First-principles data

Calculations on Ni2TaGa (space group Fm-3m) (r2SCAN structure) with HSE06 + Boltzmann transport with a constant relaxation time (remark: the same calculation in r2SCAN missed its lab check on Hall coefficients for a constant mean free path; the lattice has imaginary phonons at 295 K in one or more functionals) yield a low-field Hall coefficient R_0 at T = 295 K of 1.97 ×10⁻¹⁰ m³/C.

Calculations on L10 PtZn (after r2SCAN structural relaxation) with LAK + Boltzmann transport with a constant mean free path (remark: the same calculation in r2SCAN missed its lab check) yield an ordinary low-field Hall coefficient R_H for B ∥ a at 295 K (negative for electrons) of -0.121 ×10⁻¹⁰ m³/C, an ordinary Hall resistivity per unit field ρ_H/B at 295 K for weak B along c (negative for electron-like conduction) of 3.66 ×10⁻¹⁰ m³/C and an orientation-averaged normal Hall coefficient at 295 K (low field, negative for n-type conduction) of 1.14 ×10⁻¹⁰ m³/C.

With HSE06 + Boltzmann transport with a constant relaxation time, we obtain for Cr3Si-type AsV₃ (after r2SCAN structural relaxation) (remark: the same calculation in r2SCAN missed its lab check on Hall coefficients for a constant mean free path; this method found a gap on its coarse mesh, which may be false) a low-field Hall coefficient R_0 at T = 295 K of 2.17 ×10⁻¹⁰ m³/C.

With PBEsol + Boltzmann transport with a constant relaxation time, we obtain for orthorhombic Mo₂C (molybdenum hemicarbide) (space group Pbcn, No. 60) (relaxed using the r2SCAN functional, a the shortest axis and b the longest) (remark: the same calculation in r2SCAN missed its lab check on Hall coefficients for a constant mean free path) an ordinary low-field Hall coefficient R_H for B ∥ a at 295 K (negative for electrons) of -3.40 ×10⁻¹⁰ m³/C, an ordinary low-field Hall coefficient R_H for B ∥ b at 295 K (negative for electrons) of -0.004 ×10⁻¹⁰ m³/C, an ordinary Hall resistivity per unit field ρ_H/B at 295 K for weak B along c (negative for electron-like conduction) of -2.67 ×10⁻¹⁰ m³/C and an orientation-averaged normal Hall coefficient at 295 K (low field, negative for n-type conduction) of -2.02 ×10⁻¹⁰ m³/C.

With PBEsol + Boltzmann transport with a constant mean free path, we obtain for GaNb4S8 (space group F-43m) (r2SCAN structure) (remark: the same calculation in r2SCAN missed its lab check) a low-field Hall coefficient R_0 at T = 295 K of -9.39 ×10⁻¹⁰ m³/C.

With r2SCAN + spin-orbit coupling + Boltzmann transport with a constant relaxation time, we obtain for antifluorite diiridium phosphide (after r2SCAN structural relaxation) (remark: the same calculation in r2SCAN missed its lab check on Hall coefficients for a constant mean free path; the lattice has imaginary phonons at 295 K in one or more functionals) a low-field Hall coefficient R_0 at T = 295 K of 1.46 ×10⁻¹⁰ m³/C.

With PBEsol + Boltzmann transport with a constant relaxation time, we obtain for rhombohedral thallium molybdenum sulfide (TlMo₆S₈) (space group R-3, No. 148) (after r2SCAN structural relaxation) (remark: the same calculation in r2SCAN missed its lab check on Hall coefficients for a constant mean free path) an ordinary low-field Hall coefficient R_H for B ∥ a at 295 K (negative for electrons) of -7.02 ×10⁻¹⁰ m³/C, an ordinary Hall resistivity per unit field ρ_H/B at 295 K for weak B along c (negative for electron-like conduction) of -4.90 ×10⁻¹⁰ m³/C and an orientation-averaged normal Hall coefficient at 295 K (low field, negative for n-type conduction) of -6.31 ×10⁻¹⁰ m³/C.

Calculations on orthorhombic Zr-Ir compound ZrIr (space group Cmcm, No. 63) (relaxed using the r2SCAN functional, a the shortest axis and b the longest) with r2SCAN + spin-orbit coupling + Boltzmann transport with a constant relaxation time (remark: the same calculation in r2SCAN missed its lab check on Hall coefficients for a constant mean free path; a component's sign depends on the scattering that is assumed; so anisotropic that a polycrystal's value can lie far from the mean) yield an ordinary low-field Hall coefficient R_H for B ∥ a at 295 K (negative for electrons) of 14.5 ×10⁻¹⁰ m³/C, an ordinary low-field Hall coefficient R_H for B ∥ b at 295 K (negative for electrons) of -0.640 ×10⁻¹⁰ m³/C, an ordinary Hall resistivity per unit field ρ_H/B at 295 K for weak B along c (negative for electron-like conduction) of 2.71 ×10⁻¹⁰ m³/C and an orientation-averaged normal Hall coefficient at 295 K (low field, negative for n-type conduction) of 5.54 ×10⁻¹⁰ m³/C.

Calculations on hexagonal lanthanum lead arsenide (La₅Pb₃As) (space group P6₃/mcm, No. 193) (after r2SCAN structural relaxation) with LAK + Boltzmann transport with a constant relaxation time (remark: the same calculation in r2SCAN missed its lab check on Hall coefficients for a constant mean free path; its Fermi surface is small, so slight doping could change this greatly; the mean Hall coefficient's sign depends on the scattering that is assumed) yield an ordinary low-field Hall coefficient R_H for B ∥ a at 295 K (negative for electrons) of 269 ×10⁻¹⁰ m³/C, an ordinary Hall resistivity per unit field ρ_H/B at 295 K for weak B along c (negative for electron-like conduction) of -241 ×10⁻¹⁰ m³/C and an orientation-averaged normal Hall coefficient at 295 K (low field, negative for n-type conduction) of 98.6 ×10⁻¹⁰ m³/C.

With HSE06 + Boltzmann transport with a constant relaxation time, we obtain for orthorhombic rhenium cobalt boride (ReCoB) (space group Pnma, No. 62) (r2SCAN-relaxed structure, b < a < c) (remark: the same calculation in r2SCAN missed its lab check on Hall coefficients for a constant mean free path; a component's sign depends on the scattering that is assumed; so anisotropic that a polycrystal's value can lie far from the mean) an ordinary low-field Hall coefficient R_H for B ∥ a at 295 K (negative for electrons) of -0.334 ×10⁻¹⁰ m³/C, an ordinary low-field Hall coefficient R_H for B ∥ b at 295 K (negative for electrons) of -1.97 ×10⁻¹⁰ m³/C, an ordinary Hall resistivity per unit field ρ_H/B at 295 K for weak B along c (negative for electron-like conduction) of 4.71 ×10⁻¹⁰ m³/C and an orientation-averaged normal Hall coefficient at 295 K (low field, negative for n-type conduction) of 0.803 ×10⁻¹⁰ m³/C.

Calculations on monoclinic niobium selenide (Nb₂Se) (space group C2/m, No. 12) (crystal structure from r²SCAN, cell edges b, c, a in order of increasing length) with HSE06 + Boltzmann transport with a constant relaxation time (remark: the same calculation in r2SCAN missed its lab check on Hall coefficients for a constant mean free path) yield an orientation-averaged normal Hall coefficient at 295 K (low field, negative for n-type conduction) of -7.79 ×10⁻¹⁰ m³/C.

Calculations on tetragonal Ti-Cd compound Ti₂Cd (space group I4/mmm, No. 139) (after r2SCAN structural relaxation) with LAK + Boltzmann transport with a constant mean free path (remark: the same calculation in r2SCAN missed its lab check; a component's sign depends on the scattering that is assumed) yield an ordinary low-field Hall coefficient R_H for B ∥ a at 295 K (negative for electrons) of 9.49 ×10⁻¹⁰ m³/C, an ordinary Hall resistivity per unit field ρ_H/B at 295 K for weak B along c (negative for electron-like conduction) of -7.67 ×10⁻¹⁰ m³/C and an orientation-averaged normal Hall coefficient at 295 K (low field, negative for n-type conduction) of 3.77 ×10⁻¹⁰ m³/C.